ZrC, (110)-oriented film, with a thickness of about 8 Å by PBE+rVV10L => DOS within ~0.2 eV of E_F 0.467 states/eV per atom
WMoTe₄ (space group Pmn2₁, #31), two-dimensional (2D) nanosheet, 4L by r²SCAN+SOC => DOS within ~0.2 eV of E_F 0.202 states/eV per atom
NiAs-type SnCu by DFT (PBEsol) => DOS within ~0.2 eV of E_F 0.312 states/eV per atom, average band velocity magnitude at E_F 11.32 10⁵ m/s
Fe₃Co₂ (space group R3̄m, #166) by DFT (LDA) => DOS within ~0.2 eV of E_F 1.061 states/eV per atom, spin polarization around the Fermi energy -39.14 %, largest single-site spin moment (m_max) 2.435 μ_B